First-principles data

* cubic AuMoTa₂ (#225): DFT (r2SCAN) calculated density 15.82 g/cm³, average nearest-neighbor distance ⟨d_NN⟩ 2.815 Å, lattice parameter a 6.502 Å, average Ta-site bond length (8 nearest neighbors) 2.815 Å
* tetragonal CdCaSrBa₂ (#123): DFT (r2SCAN) calculated density 3.070 g/cm³, average nearest-neighbor distance ⟨d_NN⟩ 3.496 Å, lattice parameter a 6.689 Å, lattice constant c 6.224 Å, average Cd-site bond length (6 nearest neighbors) 3.267 Å
* monoclinic Hf₂GeSiO₈ (#12): DFT (r2SCAN) calculated density 7.692 g/cm³, average nearest-neighbor distance ⟨d_NN⟩ 1.866 Å, lattice parameter a 9.167 Å, lattice parameter b 6.001 Å, lattice constant c 4.598 Å, conventional unit cell angle β 91.33 °
* Li2Al2SeTe3 (P3m1): rVV10 calculated density 3.776 g/cm³, average nearest-neighbor distance ⟨d_NN⟩ 2.706 Å, lattice parameter a 4.012 Å, lattice constant c 16.71 Å, average Li-site bond length (4 nearest neighbors) 2.788 Å
* orthorhombic IrRu₃Zr₂Si₃ (#38): DFT (r2SCAN) calculated density 9.397 g/cm³, average nearest-neighbor distance ⟨d_NN⟩ 2.496 Å, lattice parameter a 3.848 Å, lattice parameter b 10.56 Å, lattice constant c 6.629 Å, average Ir-site bond length (5 nearest neighbors) 2.529 Å
* Nb2RhSi2 (P4/mbm): DFT (r2SCAN) calculated density 7.679 g/cm³, average nearest-neighbor distance ⟨d_NN⟩ 2.466 Å, lattice parameter a 6.277 Å, lattice constant c 3.786 Å, average Nb-site bond length (15 nearest neighbors) 2.942 Å
* tetragonal Ru₄ZrSi₃ (#123): DFT (r2SCAN) calculated density 8.907 g/cm³, average nearest-neighbor distance ⟨d_NN⟩ 2.566 Å, lattice parameter a 4.215 Å, lattice constant c 6.083 Å, average Si-site bond length (8 nearest neighbors) 2.578 Å
* hexagonal AuZr₆P₂ (#189): DFT (r2SCAN) calculated density 7.558 g/cm³, average nearest-neighbor distance ⟨d_NN⟩ 2.788 Å, lattice parameter a 7.409 Å, lattice constant c 3.727 Å, average Au-site bond length (6 nearest neighbors) 2.721 Å
* zinc-blende MgSe (#216), under biaxial strain of +0.8% in the (001) plane: DFT (r2SCAN) calculated density 3.260 g/cm³, average nearest-neighbor distance ⟨d_NN⟩ 2.576 Å, minimum distance from Se to its nearest neighbors 2.576 Å, maximum first-shell bond length around selenium 2.576 Å, ε_zz (z normal to the (001) plane) -1.114 % [experiment: unstrained MgSe (phase not stated): density = 4.268 g/cm³]
* monoclinic Ga₂Au₂S₃Se (#5): hybrid DFT (HSE06) calculated density 6.646 g/cm³, average nearest-neighbor distance ⟨d_NN⟩ 2.337 Å, lattice parameter a 12.12 Å, lattice parameter b 5.758 Å, lattice constant c 5.779 Å, conventional unit cell angle β 118.6 °
* tetragonal Na₂Rb₂SeTe (#99): hybrid DFT (HSE06) calculated density 3.405 g/cm³, average nearest-neighbor distance ⟨d_NN⟩ 3.212 Å, lattice parameter a 5.028 Å, lattice constant c 8.167 Å, average Rb-site bond length (9 nearest neighbors) 3.745 Å
* rhombohedral Au₂K₆Se₃S (#146): DFT (r2SCAN) calculated density 3.648 g/cm³, average nearest-neighbor distance ⟨d_NN⟩ 2.820 Å, lattice parameter a 8.847 Å, lattice constant c 18.08 Å, average distance from Se to the nearest atom 2.432 Å, average distance from S to the nearest atom 2.323 Å
* cubic Ga₃MgO (#221): DFT (r2SCAN) calculated density 4.769 g/cm³, average nearest-neighbor distance ⟨d_NN⟩ 2.398 Å, lattice parameter a 4.429 Å, average Ga-site bond length (2 nearest neighbors) 2.214 Å
* orthorhombic NbW₄C₅ (#38): DFT (r2SCAN) calculated density 13.88 g/cm³, average nearest-neighbor distance ⟨d_NN⟩ 2.202 Å, lattice parameter a 2.841 Å, lattice parameter b 14.70 Å, lattice constant c 5.088 Å, average Nb-site bond length (6 nearest neighbors) 2.255 Å
* rhombohedral Zn₂SSe (#160): DFT (r2SCAN) calculated density 4.757 g/cm³, average nearest-neighbor distance ⟨d_NN⟩ 2.361 Å, lattice parameter a 3.907 Å, lattice constant c 19.16 Å, shortest interatomic distance involving Zn 2.328 Å
* triclinic Zn₄Cd₂TeSSe₄ (#1): DFT (PBEsol) calculated density 5.448 g/cm³, average nearest-neighbor distance ⟨d_NN⟩ 2.443 Å, lattice parameter a 7.104 Å, lattice parameter b 7.112 Å, lattice constant c 7.117 Å, mean separation ⟨d⟩ between sulfur and its 4 closest neighbors 2.404 Å
* Cd2TeS (P-4m2): DFT (r2SCAN) calculated density 5.316 g/cm³, average nearest-neighbor distance ⟨d_NN⟩ 2.643 Å, mean separation ⟨d⟩ between tellurium and its 4 closest neighbors 2.802 Å, mean separation ⟨d⟩ between sulfur and its 4 closest neighbors 2.590 Å
* A15 IrNb₃: DFT (r2SCAN) calculated density 11.46 g/cm³, average nearest-neighbor distance ⟨d_NN⟩ 2.650 Å, lattice parameter a 5.148 Å, mean separation ⟨d⟩ between iridium and its 12 closest neighbors 2.878 Å [experiment: density = 11.52 g/cm³, a = 5.133 Å (A15)]
* tetragonal Sr₄OSe₃ (#123): DFT (r2SCAN) calculated density 4.479 g/cm³, average nearest-neighbor distance ⟨d_NN⟩ 2.834 Å, lattice parameter a 4.323 Å, lattice constant c 11.97 Å, average O-site bond length (6 nearest neighbors) 2.910 Å
* SnPbSeTe (P63mc): r²SCAN+rVV10 calculated density 5.829 g/cm³, average nearest-neighbor distance ⟨d_NN⟩ 2.853 Å, lattice parameter a 4.084 Å, lattice constant c 21.01 Å, average Pb-site bond length (3 nearest neighbors) 2.809 Å
* tetragonal Cd₃HgS₄ (#115): DFT (PBEsol) calculated density 5.533 g/cm³, average nearest-neighbor distance ⟨d_NN⟩ 2.529 Å, lattice parameter a 4.139 Å, lattice constant c 11.67 Å, average Cd-site bond length (4 nearest neighbors) 2.527 Å
* rock-salt TaC (#225), under biaxial strain of -1% in the (110) plane: DFT (r2SCAN) calculated density 14.61 g/cm³, average nearest-neighbor distance ⟨d_NN⟩ 2.209 Å, minimum distance from Ta to its nearest neighbors 2.209 Å, maximum first-shell bond length around tantalum 2.228 Å, ε_zz (z normal to the (110) plane) 0.706 % [experiment: unstrained TaC (cubic, Fm-3m): density = 14.65 g/cm³ (single crystal, 298 K)]
* W3Ta (Pmm2): DFT (r2SCAN) calculated density 18.28 g/cm³, average nearest-neighbor distance ⟨d_NN⟩ 2.618 Å, lattice parameter a 5.101 Å, lattice parameter b 5.104 Å, lattice constant c 5.111 Å, d_avg (Ta site to first-shell neighbours) 2.915 Å
* monoclinic Sn₄AsSbBr₂ (#10): DFT (r2SCAN) calculated density 5.679 g/cm³, average nearest-neighbor distance ⟨d_NN⟩ 3.020 Å, lattice parameter a 7.549 Å, lattice parameter b 4.372 Å, lattice constant c 7.790 Å, conventional unit cell angle β 109.0 °